Calculated properties

Compound  Symmetry  Case  Method  Remark  Result
Co2NbTe3  P2_1/m  -  r2SCAN+rVV10  -  exfoliation energy 23.5 meV/Å²; exfoliation energy 78 meV/atom; layer states at Fermi level 0.29 per eV per atom; layer band overlap 0.61 eV; layer work function 4.51 eV
bixbyite yttrium oxide  -  magnesium in an interstitial position  r2SCAN with HSE06 band edges  -  unpaired electrons (charge +2) 0.00; unpaired electrons (charge +1) 1
C40 tantalum digermanide  P6_422  (10-10) face, terminated by 2 Ge over Ge  DFT-r2SCAN  -  work function 4.68 eV
HfZrO4  Pc  Ga on Hf's site next to Ti on Hf's site, an ordered alloy  DFT-r2SCAN  the host may rearrange around Ga_Hf–Ti_Hf(+2); the host may rearrange around Ga_Hf(+1)  binding energy (positive if they attract) (Ga_Hf(+1) + Ti_Hf(+1) → Ga_Hf–Ti_Hf(+2)) 0.10 eV
chalcopyrite silver aluminum telluride  -  silicon substitutional on aluminum  DD-RSH-CAM  further charges may be stable  transition level above valence band (+1/-1) 1.60 eV; transition level below conduction band (+1/-1) 0.89 eV
lanthanum nickel carbide  Amm2  neutral vacancy on the carbon sublattice, C-rich growth conditions  DFT-r2SCAN  -  unrelaxed formation energy 2.17 eV; change of net moment 0.0 μB
U2O2Cl5  Cmmm  (010) face, terminated by half a layer of Cl over 2 Cl  DFT-r2SCAN  -  surface energy 0.12 J/m2
Sc8CoNi2  C2/m  (010) surface, ending in Sc8CoNi2 over Sc8CoNi2  DFT-r2SCAN  -  tensile surface stress averaged over directions 1.1 N/m
bixbyite In2O3  Ia-3  In vacancy  DFT-r2SCAN  v_In(+2) can rearrange into a lower defect; the host may rearrange around v_In(+2); the host may rearrange around v_In(+1)  transition level above valence band (+2/+1) -0.13 eV
lanthanum monogermanide  Pnma  diffusion of interstitial germanium, path: the easiest that leads in all three directions  r2SCAN on a learned potential's paths  -  migration barrier in all three directions 1.02 eV
SrZnCr2O8  R-3  (10-14) surface, ending in O over O, O, O and SrZnCr2  DFT-r2SCAN  -  filled surface states above valence top 0.29 eV; tensile surface stress averaged over directions 0.4 N/m
Ni3ZnB2  C2/m  (20-1) face, terminated by B over Ni  DFT-r2SCAN  -  surface energy 2.32 J/m2